1. Sc3Y2 [#139], point defect W_Sc (next to 8 Sc and 4 Y), 1 of 15 replaced: PBEsol lattice constant a 3.347 Å, lattice constant c 22.94 Å, mean distance from the doped site to its 12 nearest neighbours 3.144 Å, change in volume per atom -2.588 %
2. AgGeTaO5 [#15], point defect Na_Ag, 1 of 4 replaced: r2SCAN lattice constant a 6.906 Å, lattice constant b 8.976 Å, lattice constant c 7.456 Å, mean distance from the doped site to its 7 nearest neighbours 2.530 Å, change in volume per atom -0.526 %
3. lithium chromate [#148], point defect N_O (site 3 of 4), 1 of 24 replaced: HSE06 lattice constant a 14.02 Å, lattice constant c 9.371 Å, mean distance from the doped site to its nearest neighbour 1.677 Å, change in volume per atom 0.729 %
4. KNbO3 [Pm], As substituting for Nb, 1 in 6: r2SCAN lattice constant a 3.958 Å, lattice constant b 3.939 Å, lattice constant c 3.993 Å, mean distance from the doped site to its 6 nearest neighbours 1.890 Å, change in volume per atom -4.319 %
5. Sn2Pb3S3Te2 [#8], point defect As_S (next to 5 Pb and 1 Sn), 1 of 9 replaced: r2SCAN lattice constant a 14.24 Å, lattice constant b 4.329 Å, lattice constant c 10.88 Å, mean distance from the doped site to its 6 nearest neighbours 2.977 Å, change in volume per atom -1.515 %
6. NbIr3 [Pm-3m], Si substituting for Ir, 1 in 24: r2SCAN lattice constant a 3.897 Å, mean distance from the doped site to its 12 nearest neighbours 2.759 Å, change in volume per atom -0.176 %
7. Mn2NbZr [#225], point defect W_Nb, 1 of 8 replaced: r2SCAN lattice constant a 6.213 Å, mean distance from the doped site to its 8 nearest neighbours 2.654 Å, change in volume per atom -0.774 %
8. RhIr6V [#123], point defect Fe_Ir (next to 8 Ir and 4 Rh), 1 of 24 replaced: r2SCAN lattice constant a 3.821 Å, lattice constant c 7.623 Å, mean distance from the doped site to its 12 nearest neighbours 2.709 Å, change in volume per atom -0.273 %